Calculated properties

According to DFT-PBEsol, ScPtSn (F-43m) has a magnetic moment of 0.00 μB per atom. At the r²SCAN+U level, layered LiVO2 (R-3m) (remark: the magnetic order is undecided) shows a magnetic moment of 0.00 μB per atom. At the r²SCAN+rVV10 level, Li<sub>2</sub>CeBr<sub>6</sub> (C2/m) shows a magnetic moment of 0.00 μB per atom. At the r²SCAN+rVV10 level, Cs<sub>2</sub>P<sub>3</sub> (Fmmm) shows a magnetic moment of 0.00 μB per atom. At the r²SCAN+rVV10 level, K2S5 (P212121) shows a magnetic moment of 0.00 μB per atom. According to r²SCAN+rVV10, SrAu<sub>2</sub> (Imma) has a magnetic moment of 0.00 μB per atom. According to DFT (r2SCAN), Li<sub>5</sub>Au<sub>5</sub>Zn<sub>6</sub>Al<sub>4</sub> (I4) has a magnetic moment of 0.00 μB per atom. According to DFT (r2SCAN), Ca2Pt2Ga (Immm) has a magnetic moment of 0.00 μB per atom. At the DFT (r2SCAN) level, TlInPb2 (R-3m) shows a magnetic moment of 0.00 μB per atom. At the r²SCAN+rVV10 level, KBH<sub>4</sub> (P3m1) shows a magnetic moment of 0.00 μB per atom. According to hybrid DFT (HSE06), CsTi<sub>2</sub>O<sub>3</sub>F<sub>3</sub> (F-43m) has a magnetic moment of 0.00 μB per atom. According to r²SCAN+rVV10, CsRbSnF<sub>4</sub> (Pnma) has a magnetic moment of 0.00 μB per atom.